Crystal; Space group; System; Method; Result
tetragonal TiAgCu₂; #139; constrained to the TiRhCu₂ lattice; SCAN; "mean density of states in a window of roughly ±0.2 eV centred on EF 0.677 states/eV per atom; average band velocity magnitude at EF 2.933 10⁵ m/s"
HfCoGe2; P4/nmm; +3% biaxial strain in the (110) plane; PBEsol; "mean density of states in a window of roughly ±0.2 eV centred on EF 0.546 states/eV per atom; strain-induced change in total energy 24.78 meV/atom; mean in-plane stress σ∥ (positive = tensile) 8.118 GPa"
cubic MgHfIrRh; #216; -; TPSS; "mean density of states in a window of roughly ±0.2 eV centred on EF 0.220 states/eV per atom; average band velocity magnitude at EF 4.148 10⁵ m/s"
rhombohedral PdSnF₆; #148; biaxially strained by +1.5% in the (0001) plane, cell otherwise fixed; mBEEF; "mean density of states in a window of roughly ±0.2 eV centred on EF 0.744 states/eV per atom; strain-induced change in total energy -0.454 meV/atom; mean in-plane stress σ∥ (positive = tensile) 0.330 GPa"
monoclinic Cu₄Al; #12; -; vdW-DF3-opt2; mean density of states in a window of roughly ±0.2 eV centred on EF 0.294 states/eV per atom
rhombohedral BaPt₃; #166; ε_[112̄0] = -3%, uniaxial; PBEsol; "mean density of states in a window of roughly ±0.2 eV centred on EF 0.558 states/eV per atom; average band velocity magnitude at EF 5.370 10⁵ m/s; strain-induced change in total energy 16.07 meV/atom; stress along the uniaxial loading direction (positive for tension) -7.244 GPa"
rhombohedral YHfN₂; #166; -; WC; "mean density of states in a window of roughly ±0.2 eV centred on EF 0.222 states/eV per atom; average band velocity magnitude at EF 8.810 10⁵ m/s"
tetragonal V₂Nb₂CN₃; #99; constrained to the Ti₂Nb₂CN₃ lattice; HSEsol; mean density of states in a window of roughly ±0.2 eV centred on EF 0.548 states/eV per atom